DFT results

Task: estimate the r2SCAN+rVV10 shifted to the HSE06 gap result for Ga4 Sb2 Sn1 Te1 (space group I$\bar{4}$2m).
Answer: refractive index at long wavelengths 3.76, electronic permittivity 14.1, refractive index at 589 nm 4.98, birefringence at long wavelengths 0.024, birefringence at 589 nm 0.085 and onset of direct absorption at 1 per μm 0.88 eV